α-Al2O3 [R-3c], interstitial Fe, in its lowest form at each charge by DFT (r2SCAN) (remark: the spin is unsure; not checked against measurements) -> minimum principal component of the elastic dipole tensor, charge state +2, Fermi level at the valence band maximum (positive for expansion) 7.0 eV, intermediate principal value of the elastic dipole tensor (positive = expansive) for charge state +2, Fermi level at the VBM 7.0 eV, maximum eigenvalue of the elastic dipole tensor Pij for q = +2 and EF = E_VBM (positive = expansive) 34.6 eV
alpha-GaN, defect pair of lithium incorporated on the gallium sublattice and an interstitial hydrogen atom, lowest-energy configuration for each charge state by HSEsol (remark: not checked against measurements) -> minimum principal component of the elastic dipole tensor, charge state +1, Fermi level at the valence band maximum (positive for expansion) 6.4 eV, intermediate principal value of the elastic dipole tensor (positive = expansive) for charge state +1, Fermi level at the VBM 7.4 eV, maximum eigenvalue of the elastic dipole tensor Pij for q = +1 and EF = E_VBM (positive = expansive) 8.4 eV